## monoclinic Bi2AuS3Cl (Cm, #8)
the learned potential PET-MAD, at its own relaxed structure and not DFT's results
volume in a learned potential, at its own relaxed structure: 30.28 Å³ per atom
formation energy in a learned potential, at its own relaxed structures: -0.436 eV per atom
energy above rivals in a learned potential, at its own relaxed structures: 77 meV per atom